- SiSe (silicon monoselenide) in Cmc2₁, #36: N12-SX calculated minimum direct band gap 1.143 eV